Simulation summary

AlN, substitutional O on the N site paired with substitutional Ge on the Al site, charge -1, spin 1/2, about C1 symmetry, nucleus: N with 4 Al at 1.88 to 1.90 Å, 3.47 Å from the atom with the most spin | r2SCAN on HSE06 geometries (remark: this charge is never the stable one) | ¹⁴N nuclear quadrupole coupling constant: 0.16 MHz | spin density integrated over the atom's Voronoi cell: 0.040 electrons